First-principles data

With r2SCAN+rVV10, we obtain for ordered In0.5Ga0.5BO3 (No. 148) a net magnetic moment μ of 0.00 Bohr magnetons per atom.
With our DFT code (PBEsol), we obtain for SiC: 4H-SiC with 1 B, 2 C and 1 O added, and 1 Si removed, in charge state −1, structure cf2124 a ΔE vs. initial structure of 1.01 eV.
Calculations on the (001) surface plane of Gd2RuPd intermetallic (No. 123) with RPBE yield a DFT (RPBE) adsorption energy for N* of -1.07 eV.
Calculations on interstitial H in neodymium cobalt germanide NdCoGe3 (No. 107) with DFT (r2SCAN) (remark: 4f moments left out) yield an interstitial hydrogen binding energy of -0.54 eV, a V(host + one H atom) − V(host) of 3.7 Å³ and a change in total magnetic moment of the cell on adding one H atom of 0.00 μ_B.
Calculations on BiMgSbO6 (No. 102) with DFT (r2SCAN) yield a net magnetic moment μ of 0.00 Bohr magnetons per atom.
Calculations on the Zn dopant in Al5Ga31N36 with VASP (HSE06 on PBE+U geometries) yield an activation energy for hole capture of 0.103 eV and a photoluminescence (PL) transition energy of 2.64 eV.
With VASP (PBE), we obtain for a 10-micron layer of the 4H polytype of carbon with 2 × 10¹⁵ dopant atoms per cm³ a reverse bias at breakdown of 2850 V and an electron drift velocity under breakdown conditions of 1.38 10⁷ cm/s.
With BEEF-vdW, we obtain for ordered Cs0.25Rb0.25K0.5F (No. 123) an average volume per atom of 24.5 Å³ per atom.